Simulation summary

At the LAK on r2SCAN geometries level, an O atom (bonded to 3 Ga at 1.85 to 1.91 Å) in amorphous indium gallium oxide with an atomic In:Ga ratio of 1:1 (undefected host, quenched structure no. 2) (remark: such values missed their lab check; a learned potential made the glass) shows a quadrupole coupling C_Q of ¹⁷O of 5.54 MHz.
According to scalar-relativistic ωB97M-V, a two-atom system of uncharged Ni and W in free space (lowest state found, E(AB) − E(A) − E(B)) (remark: not checked against measurements) has an interaction energy (0.8 Å apart) of 398.3 eV and an interaction energy (0.9 Å apart) of 229.8 eV.